{"compound": "Ba5CaTe6(010) surface", "space_group": "C2/m", "system": "terminated by 2 Ba over 2 Te, from the bulk band edges", "method": "DFT-HSE06", "CBM depth below vacuum [eV]": 2.28}
{"compound": "Ta4Rh5Sb5(312) surface", "space_group": "I-4", "system": "terminated by Sb (out of RhSb) over Ta2Rh3Sb (out of Ta4Rh4Sb4) and RhSb, from the bulk band edges", "method": "DFT-HSE06", "CBM depth below vacuum [eV]": 3.31}
{"compound": "Mg2HgCdSe4", "space_group": "I-42m", "system": "(101) surface, ending in half a plane of Hg over Se, from the bulk band edges", "method": "r²SCAN+rVV10", "CBM depth below vacuum [eV]": 4.73}
{"compound": "Al4TiO8(71-1) surface", "space_group": "C2/m", "system": "terminated by Al4TiO8 over Al4TiO8, from the bulk band edges", "method": "DFT-HSE06", "CBM depth below vacuum [eV]": 4.58}
{"compound": "Cs3NpO4(OH)2·3H2O(11-1) surface", "space_group": "C2/c", "system": "terminated by H over 2 Cs, CsO2, O, OH, 2 H, O3H, H, H and O2H, from the bulk band edges", "method": "DFT-r2SCAN", "CBM depth below vacuum [eV]": 3.01}
{"compound": "Ba2ZnF6(001) surface", "space_group": "Cmce", "system": "terminated by a half-occupied layer of F over F, from the bulk band edges", "method": "DFT-r2SCAN", "CBM depth below vacuum [eV]": 1.54}
{"compound": "Ba2NdBiO6", "space_group": "C2/m", "system": "(100) surface, ending in 2 O over NdBi, from the bulk band edges", "method": "DFT-HSE06", "remark": "4f levels left out", "CBM depth below vacuum [eV]": 2.52}
{"compound": "BaSb2Xe5F22(010) surface", "space_group": "Fmmm", "system": "terminated by 2 F over 2 F, from the bulk band edges", "method": "DFT-r2SCAN", "CBM depth below vacuum [eV]": 5.12}
{"compound": "ordered In0.75Al0.25Sb(101) surface", "space_group": "I-42m", "system": "terminated by a half-occupied layer of Sb over In, from the bulk band edges", "method": "DFT-HSE06", "CBM depth below vacuum [eV]": 3.72}
{"compound": "chalcopyrite-type ZnSiP2(101) surface", "system": "terminated by a half-occupied layer of P over Zn, from the bulk band edges", "method": "DFT-HSE06", "CBM depth below vacuum [eV]": 3.44}
{"compound": "NH4NaMnP2O7·3H2O(010) surface", "space_group": "Cc", "system": "terminated by H over 2 H, from the bulk band edges", "method": "DFT-HSE06", "CBM depth below vacuum [eV]": 0.63}
{"compound": "SrAl2SiO3N2", "space_group": "P212121", "system": "(010) surface, ending in Sr over N (out of AlN), Al (out of AlN) and O, from the bulk band edges", "method": "DFT-r2SCAN", "CBM depth below vacuum [eV]": 1.55}